IrRu7Si8 (Fmmm, No. 69), neutral antisite Ir on the Si sublattice (next to 1 Ir, 7 Ru and 6 Si), 32-atom cell, from the pure elements by PET-OMat-S (machine-learned potential) → defect formation energy 2.30 eV
Al16Pd7W (P4/mmm, No. 123), far pair by DFT-PBEsol → electronic DOS in a window of about ±0.4 eV centered on the Fermi energy 0.407 states/eV per atom, pair association energy (negative favors association) -0.148 eV
FeGa3Ge2La3 (P31m, No. 157), neutral antisite Ga on the Ge sublattice, 27-atom cell by DFT-PBEsol → electronic DOS in a window of about ±0.4 eV centered on the Fermi energy 0.600 states/eV per atom
GaNi2Pt (I-4m2, No. 119) by HISS → electronic DOS in a window of about ±0.2 eV centered on the Fermi energy 0.585 states/eV per atom, mean carrier speed at the Fermi energy 4.879 10⁵ m/s
Cu4PdSb (F-43m, No. 216), neutral vacancy on the Cu sublattice, 24-atom cell, from the pure elements by DFT-PBEsol → defect formation energy 0.71 eV
calcium titanate-type magnesium aluminate, substitutional S on the O site (next to 4 Al), 6.25% S by evGW0@PBEsol → calculated largest spacing between adjacent energy levels near the Fermi level 6.340 eV, calculated energy of the lowest unoccupied state relative to the highest occupied state 6.340 eV
Cu2LaSb2 (Cmme, No. 67), substitutional As on the Sb site (5-fold site), 1 in 12 by PET-OMAD-S (machine-learned potential) → ΔE_sub -0.39 eV
C3MoNTi3 (R3m, No. 160), substitutional F on the C site (site 1 of 3), 1 in 12 by DFT (r2SCAN) → unit-cell parameter a 3.052 angstrom, unit-cell parameter c 30.14 angstrom, mean distance between the dopant and its 6 nearest neighbours 2.356 angstrom, lattice volume change on a per-atom basis 1.336 %
CaCuSn (Pnma, No. 62), substitutional Pb on the Sn site, 1 in 8 by hybrid DFT (HSE06) → ΔE_sub 0.32 eV
OSSn (P213, No. 198) by DFT (r2SCAN) → formation enthalpy -0.93 eV atom⁻¹
LiRuZnZr3 (I4/mmm, No. 139) by PET-OMAD-S (machine-learned potential) → cell volume per atom 17.5 Å³ per atom
(11-20) Au2InSb surface (R-3m, No. 166), 10.4 Å film by hybrid DFT (HSE06) (remark: doubtful: it includes the strain energy of another functional's geometry) → surface energy per unit area 0.57 J/m²
IrO5Ti2 (C2/m, No. 12), neutral vacancy on the Ti sublattice (site 2 of 2), 48-atom cell by DFT (r2SCAN) → electronic DOS in a window of about ±0.4 eV centered on the Fermi energy 0.275 states/eV per atom, near-EF spin polarization 46.19 %, net spin magnetisation per cell 2 μ_B, maximum local spin moment 0.392 μ_B
Ge2Si9Sn (Cm, No. 8), substitutional Mg on the Sn site, 1 in 4 by DFT (LDA) → calculated energy of the lowest unoccupied state relative to the highest occupied state 0.000 eV
Cu4O4S3SeY4 (I4mm, No. 107) by MACE-MPA-0+D3(BJ) (machine-learned potential) → cell volume per atom 15.1 Å³ per atom
zirconium tritelluride (ZrTe3) (P21/m, No. 11), substitutional Ti on the Zr site, 1 in 8 by r2SCAN+D3(BJ)+SOC (remark: doubtful: it includes the strain energy of another functional's geometry) → ΔE_sub 1.11 eV